We ran r²SCAN+D4, averaged at 300 K on ordered W0.25Mo0.75Te1.5Se0.5 (P-6m2) and found that its mean hole effective mass m_h* is 1.21 m₀.